Computed values

A neutral In vacancy (VIn) (6-fold site) in GaInCdO4 (space group Cm, No. 8) (supercell of 28 atoms) was studied in SCAN, where its net spin moment of the cell equals 3 μB and its largest spin moment on one atom equals 0.481 μB.
Within HISS, Fe-site Br (BrFe) (4-fold site) in ferroferric oxide (space group Fd-3m, No. 227) (1 out of 12) is found to have a net spin moment of the cell of 29 μB and a largest spin moment on one atom of 4.128 μB.